Simulation summary

a layer of F atoms adsorbed on stepped Rh(211) (5.6 × 10¹⁴ F atoms/cm²) was studied in rev-vdW-DF2 (remark: this method missed its lab check on pure metals), where its reaction energy per F atom for HF(g) → F* + ½ H<sub>2</sub>(g), negative if exothermic equals -0.23 eV.